Sc4Ru3Fe (I4/mmm), (100) surface, 11.2 Å film by r²SCAN+rVV10 (remark: doubtful: it includes the strain energy of another functional's geometry) -> surface energy 2.13 J/m2
MgZrO3 (R-3), (11-20) surface, 8.0 Å film by OFR2 (remark: doubtful: it includes the strain energy of another functional's geometry) -> surface energy 1.65 J/m2
(010) RbKAu2 surface (#38), 4.7 Å film by GGA-PBEsol -> surface energy 0.27 J/m2
(0001) TaRu3 surface (#166), 21.9 Å film by HSE06 hybrid DFT (remark: doubtful: it includes the strain energy of another functional's geometry) -> surface energy 2.40 J/m2
(001) CeRu4Sn6 surface (#121), 9.7 Å film by GGA-PBEsol -> surface energy 1.55 J/m2
(101) PtCu4 surface (#139), 10.8 Å film by BEEF-vdW (remark: doubtful: it includes the strain energy of another functional's geometry) -> surface energy 1.49 J/m2
Cd2Zn3S3Se2 (R3m), (11-20) surface, 4.0 Å film by PET-OMat-S+D3(BJ) (machine-learned potential) -> surface energy 0.44 J/m2
(001) CaGa2Al surface (#62), 11.2 Å film by SevenNet-0 (machine-learned potential) -> surface energy 0.57 J/m2